DFT results

| Compound | Case | Functional | Remark | C_Q(¹⁷O) [MHz] |
|---|---|---|---|---|
| amorphous InGaO_x (In/Ga = 1/2) | O atom (bonded to 1 In and 2 Ga at 1.83 to 2.07 Å), pristine, quenched model 7 | r²SCAN with semicore states | such values missed their lab check; a learned potential made the glass | 5.95 |
| amorphous GaZnO_x (Ga/Zn = 1/5) | O atom (bonded to 1 Ga and 3 Zn; 3.32 Å from the defect) at interstitial H (charge -1; as H on metal; nearest metals Zn at 1.6 Å, Zn at 1.7 Å, Zn at 2.7 Å, Zn at 2.9 Å and Zn at 3.0 Å) | HSE06 on r²SCAN geometries | such values missed their lab check; a learned potential made the glass; usually not the lowest form at this charge; includes a lasting rearrangement of the glass | -2.89 |